First-principles data

At the HSE12s level, ordered Cs0.75K0.25LiO in P1 shows a computed minimum direct band gap of 2.934 eV.